With DFT (PBEsol), we obtain for CuInTe2 [R3m] (+1.6% (0001) biaxial strain, out-of-plane dimension fixed) an average nearest-neighbor distance of 2.641 angstrom, a distance from tellurium to the closest atom in its first coordination shell of 2.590 angstrom and a longest Te–X distance (X = first-shell neighbor) of 2.877 angstrom.